Simulation summary

Formula & Space group & Case & Method & Result & measured \\
\hline
CuPt-ordered InAlP₂ & R3m & ε_[112̄0] = +2.25%, uniaxial & HSE06@PBE & computed minimum direct band gap 2.029 eV & Al0.5In0.5P (alloy, F-43m): smallest direct gap 2.61 eV (film, 6e+17 carriers per cm³, p-type cladding layer in laser structure, photoreflectance) \\
orthorhombic Hf3 N2 O3 & Cmcm & - & DFT-PBE & conduction-band effective mass 0.90 m_e & - \\